DFT results

| Crystal | Space group | Case | Theory | Calculated band-gap energy [eV] |
|---|---|---|---|---|
| InNbO4 | P2/c | (010) surface, 11.6 Å film | HSE06 | 4.86 |